| compound | method | ΔE$_{v}$ (InS relative to InGaAs$_{2}$) [eV] | ΔE$_{c}$ (InS relative to InGaAs$_{2}$) [eV] |
|---|---|---|---|
| orthorhombic InS (010)/tetragonal InGaAs$_{2}$ (100) [zincblende (110)] | r²SCAN+rVV10 with HSE06 band edges | -0.63 | 0.70 |